DFT results

## Ga2GeTe (I-42d)
DD-r²SCANH results
theoretical minimum direct band gap: 1.002 eV

## rhombohedral thallium bismuth telluride (R3m)
DFT-r2SCAN results
remark: without LO-TO splitting
highest-frequency Γ mode without LO–TO splitting: 118 1/cm